Calculated properties

With PBE+D3(BJ), we obtain for a tin dopant on an aluminum site in AlBNP [No. 187] (dopant: Sn, 11.1%) a computed energy of the lowest unoccupied state relative to the highest occupied state of 0.000 eV.
With PW91, we obtain for K2BiNbO6 [Fm-3m] an electron effective mass of 0.25 m_0.
Calculations on a silicon dopant on a phosphorus site in Al2NP [No. 160] (1 in every 7 substituted) with r2SCAN+D3(BJ) (remark: doubtful: it includes the strain energy of another functional's geometry) yield a ΔE_sub of 2.78 eV.
Calculations on an indium dopant on a carbon site in Ge5C [No. 119] (1 in every 5 substituted) with r²SCAN yield a ΔE_sub of -2.78 eV.